DFT results

Compound, Symmetry, Case, Theory, Average volume per atom [Å^3/atom]
PbSiGe2, Pmm2, -0.75% biaxial strain in the (001) plane, PET-OMat-S (machine-learned potential), 27.1
Re2W2S5Te3, "P3m1, trigonal", +2% biaxial strain in the (0001) plane, SCAN+rVV10, 20.4